Calculated properties

FePdNi3 (P-1) was studied in PET-OMat-S (machine-learned potential), where its polycrystalline shear modulus in the Voigt-Reuss-Hill approximation equals 75.26 GPa, its aggregate Young's modulus Y (VRH) equals 197.5 GPa, its νH equals 0.312, its aggregate compressional wave velocity VP equals 5.424 km/s, its isotropic aggregate VS equals 2.833 km/s and its Debye temperature (elastic) equals 412.4 K.

Within PET-OMAD-S (machine-learned potential), the titanium tungsten phosphide Ti2WP2 (P4/mbm) is found to have a polycrystalline shear modulus in the Voigt-Reuss-Hill approximation of 101.2 GPa, an aggregate Young's modulus Y (VRH) of 256.6 GPa, a c11 of 305.6 GPa, a c12 of 127.1 GPa, a c13 of 128.4 GPa and a c33 of 274.2 GPa.

intermetallic Fe4Co4Pt (Imm2) was studied in PET-OMat-S (machine-learned potential), where its polycrystalline shear modulus in the Voigt-Reuss-Hill approximation equals 45.06 GPa, its aggregate Young's modulus Y (VRH) equals 123.2 GPa, its highest phonon frequency at q = 0 for the cell used in the calculation equals 267.7 1/cm, its νH equals 0.367, its aggregate compressional wave velocity VP equals 4.593 km/s and its isotropic aggregate VS equals 2.107 km/s.

Within PET-MAD-S 1.6 (machine-learned potential), intermetallic ScTi4Rh5 (P4/mmm) is found to have a polycrystalline shear modulus in the Voigt-Reuss-Hill approximation of 41.74 GPa, an aggregate Young's modulus Y (VRH) of 114.9 GPa, a c11 of 201.9 GPa, a c12 of 126.8 GPa, a c13 of 136.3 GPa and a c33 of 193.3 GPa.

the lithium zinc cadmium arsenide Li2ZnCdAs2 (P-4m2) was studied in PBEsol, where its polycrystalline shear modulus in the Voigt-Reuss-Hill approximation equals 37.45 GPa, its aggregate Young's modulus Y (VRH) equals 91.93 GPa, its c11 equals 108.5 GPa, its c12 equals 25.12 GPa, its c13 equals 35.10 GPa and its c33 equals 98.37 GPa.

Within PBEsol, CaF2-type UN2 is found to have a polycrystalline shear modulus in the Voigt-Reuss-Hill approximation of 109.5 GPa, an aggregate Young's modulus Y (VRH) of 290.1 GPa, a c11 of 526.1 GPa, a c12 of 149.5 GPa, a c44 of 75.01 GPa and a νH of 0.324.

Within SevenNet-l3i5 (machine-learned potential), the barium yttrium sulfide Ba2YS3 (C2/m) is found to have a polycrystalline shear modulus in the Voigt-Reuss-Hill approximation of 25.89 GPa, an aggregate Young's modulus Y (VRH) of 66.06 GPa, a νH of 0.276, an aggregate compressional wave velocity VP of 4.334 km/s, an isotropic aggregate VS of 2.412 km/s and a Debye temperature (elastic) of 261.5 K.

Within PET-OMat-S (machine-learned potential), the hafnium titanium molybdenum silicide Hf4TiMoSi4 (P4/m) is found to have a polycrystalline shear modulus in the Voigt-Reuss-Hill approximation of 106.8 GPa, an aggregate Young's modulus Y (VRH) of 261.6 GPa, a c11 of 301.6 GPa, a c12 of 94.02 GPa, a c13 of 100.8 GPa and a c33 of 240.2 GPa.

Within MACE-MPA-0 (machine-learned potential), the strontium silver copper germanide SrAgCuGe2 (F222) is found to have a polycrystalline shear modulus in the Voigt-Reuss-Hill approximation of 26.32 GPa, an aggregate Young's modulus Y (VRH) of 69.09 GPa, a νH of 0.313, an aggregate compressional wave velocity VP of 3.865 km/s, an isotropic aggregate VS of 2.018 km/s and a Debye temperature (elastic) of 244.5 K.

Within SevenNet-l3i5 (machine-learned potential), AlGa2PAs2 (C2/m) is found to have a polycrystalline shear modulus in the Voigt-Reuss-Hill approximation of 26.79 GPa, an aggregate Young's modulus Y (VRH) of 71.72 GPa, a ΔH_mix relative to Al3PAs2 (Immm) and Ga3PAs2 (Immm) of -7.373 meV atom⁻¹, a νH of 0.339, an aggregate compressional wave velocity VP of 4.588 km/s and an isotropic aggregate VS of 2.267 km/s.

Within MACE-MPA-0 (machine-learned potential), the gadolinium bismuth oxide GdBiO3 (Cm) is found to have a polycrystalline shear modulus in the Voigt-Reuss-Hill approximation of 27.08 GPa, an aggregate Young's modulus Y (VRH) of 70.85 GPa and a νH of 0.308.

Within MACE-MPA-0 (machine-learned potential), Lu2SnGeO7 (Imma) is found to have a polycrystalline shear modulus in the Voigt-Reuss-Hill approximation of 108.0 GPa, an aggregate Young's modulus Y (VRH) of 275.3 GPa, a highest phonon frequency at q = 0 for the cell used in the calculation of 738.0 1/cm, a ΔH_mix relative to Lu2Sn2O7 (Fd-3m) and Lu2Ge2O7 (Fd-3m) of 3.471 meV atom⁻¹, a νH of 0.275 and an aggregate compressional wave velocity VP of 6.445 km/s.

Within PET-OMAD-S (machine-learned potential), intermetallic W2Rh9Zn (P4/mmm) is found to have a polycrystalline shear modulus in the Voigt-Reuss-Hill approximation of 144.1 GPa, an aggregate Young's modulus Y (VRH) of 365.6 GPa, a c11 of 416.7 GPa, a c12 of 188.9 GPa, a c13 of 194.3 GPa and a c33 of 386.2 GPa.

Cd3Zn3S2Te4 (Pm) was studied in Stillinger-Weber (force field), where its polycrystalline shear modulus in the Voigt-Reuss-Hill approximation equals 24.35 GPa, its aggregate Young's modulus Y (VRH) equals 64.05 GPa, its highest phonon frequency at q = 0 for the cell used in the calculation equals 410.6 1/cm, its νH equals 0.315, its aggregate compressional wave velocity VP equals 4.042 km/s and its isotropic aggregate VS equals 2.101 km/s.

Within r2SCAN, Ba4Mg4SiGe3 (Pm) is found to have a polycrystalline shear modulus in the Voigt-Reuss-Hill approximation of 21.18 GPa, an aggregate Young's modulus Y (VRH) of 52.33 GPa, a ΔH_mix relative to BaMgSi (Pnma) and BaMgGe (Pnma) of 0.092 meV atom⁻¹, a νH of 0.236, an aggregate compressional wave velocity VP of 3.741 km/s and an isotropic aggregate VS of 2.200 km/s.

Within PET-OMAD-S (machine-learned potential), MgTi2C (R3m) is found to have a polycrystalline shear modulus in the Voigt-Reuss-Hill approximation of 56.35 GPa, an aggregate Young's modulus Y (VRH) of 139.8 GPa, a c11 of 222.4 GPa, a c12 of 61.63 GPa, a c13 of 29.50 GPa and a c33 of 146.6 GPa.

BaSr2CaSb2O (I4mm) was studied in MACE-MPA-0 (machine-learned potential), where its polycrystalline shear modulus in the Voigt-Reuss-Hill approximation equals 21.92 GPa, its aggregate Young's modulus Y (VRH) equals 54.39 GPa, its c11 equals 72.31 GPa, its c12 equals 21.83 GPa, its c13 equals 20.21 GPa and its c33 equals 50.19 GPa.

Within MEAM (force field), intermetallic Pt5Ni4 (I4/mmm) is found to have a polycrystalline shear modulus in the Voigt-Reuss-Hill approximation of 71.92 GPa, an aggregate Young's modulus Y (VRH) of 196.1 GPa, a c11 of 352.8 GPa, a c12 of 179.1 GPa, a c13 of 203.7 GPa and a c33 of 281.0 GPa.

Within SevenNet-0 (machine-learned potential), intermetallic V5W4Ru (P4/mmm) is found to have a polycrystalline shear modulus in the Voigt-Reuss-Hill approximation of 28.13 GPa, an aggregate Young's modulus Y (VRH) of 81.12 GPa, a c11 of 299.4 GPa, a c12 of 197.4 GPa, a c13 of 196.7 GPa and a c33 of 322.3 GPa.

HgZn3STe3 (P3m1) was studied in PBEsol, where its polycrystalline shear modulus in the Voigt-Reuss-Hill approximation equals 19.47 GPa, its aggregate Young's modulus Y (VRH) equals 51.75 GPa, its c11 equals 73.41 GPa, its c12 equals 38.31 GPa, its c13 equals 32.94 GPa and its c33 equals 101.0 GPa.

intermetallic Sr2ZnGa2 (C2/m) was studied in MACE-MPA-0 (machine-learned potential), where its polycrystalline shear modulus in the Voigt-Reuss-Hill approximation equals 18.50 GPa, its aggregate Young's modulus Y (VRH) equals 46.48 GPa, its νH equals 0.257, its aggregate compressional wave velocity VP equals 3.472 km/s, its isotropic aggregate VS equals 1.987 km/s and its Debye temperature (elastic) equals 219.2 K.

Within PET-MAD-S 1.6 (machine-learned potential), the lithium silver lutetium telluride LiAg3Lu4Te8 (P-3m1) is found to have a polycrystalline shear modulus in the Voigt-Reuss-Hill approximation of 18.22 GPa, an aggregate Young's modulus Y (VRH) of 48.48 GPa, a c11 of 84.75 GPa, a c12 of 30.13 GPa, a c13 of 33.09 GPa and a c33 of 68.14 GPa.

Sc3Ni3LiZn2Al3 (Imm2) was studied in PET-OMat-S (machine-learned potential), where its polycrystalline shear modulus in the Voigt-Reuss-Hill approximation equals 46.03 GPa, its aggregate Young's modulus Y (VRH) equals 119.8 GPa, its highest phonon frequency at q = 0 for the cell used in the calculation equals 434.7 1/cm, its ΔH_mix relative to ScNiZnAl (F-43m) and ScNiLiAl (F-43m) equals -8.999 meV atom⁻¹, its νH equals 0.301 and its aggregate compressional wave velocity VP equals 5.726 km/s.

Within SevenNet-l3i5 (machine-learned potential), Sc4C2F (R-3m) is found to have a polycrystalline shear modulus in the Voigt-Reuss-Hill approximation of 48.14 GPa, an aggregate Young's modulus Y (VRH) of 124.0 GPa, a c11 of 203.1 GPa, a c12 of 56.04 GPa, a c13 of 50.62 GPa and a c33 of 164.1 GPa.